{"compound": "TaN", "space_group": "P-6m2", "system": "WC-type, uniaxial compression along [10-10], other stress components relaxed", "method": "DFT (r2SCAN)", "shortest Ta-N distance (among the unstrained crystal's neighbours, at the highest stress) [Å]": 2.11, "longest Ta-N distance (among the unstrained crystal's neighbours, at the highest stress) [Å]": 2.25}